hydroxylated α-Al2O3(0001) (15.3 nm⁻² bridging OH) with 5.8 nm⁻² adsorbed HCl, 1.37 nm² slab cell; r²SCAN+rVV10; mean Bader charge (added H bonded to 1 Cl): 0.38 e; mean H-Cl bond length (added H bonded to 1 Cl): 1.332 Å
Si, Bi_Si defect, charge +1, atom: Si with 3 Si at 2.34 Å and 1 Bi at 2.62 Å, 2.6 Å from the defect; r²SCAN ΔSCF (remark: such values missed their lab check; one k-point can split like atoms by about 0.3 eV; the frozen core may make Si's shifts 10 to 20% too large); core-level Si 2p binding-energy shift (relative to the perfect crystal): 0.50 eV; initial-state part of the Si 2p shift (relative to the perfect crystal): 0.60 eV; final-state (screening) part of the Si 2p shift (relative to the perfect crystal): -0.10 eV
dissociative electron ionisation of an isolated MoFCl4 molecule into MoCl4⁺, atomic fluorine and 2 outgoing electrons; ωB97M-V//ωB97X-D3(BJ) (remark: not checked against measurements); thermochemical threshold energy at 0 K: 12.18 eV
monoclinic (P21/c) ZrO2, clamped to the polar phase's (101) plane at -2% biaxial strain, in its own lowest orientation; r²SCAN (remark: not checked against measurements; the monoclinic phase is strongly distorted); mean static permittivity (at fixed strain): 29.3; static permittivity normal to the film (at fixed strain, with its long axis at about 45° to the film's normal, its twofold axis in the film's plane and the normal within its acute angle): 24.5; mean optical permittivity: 4.84; lowest principal static permittivity (at fixed strain): 17.5; middle principal static permittivity (at fixed strain): 25.5; highest principal static permittivity (at fixed strain): 44.8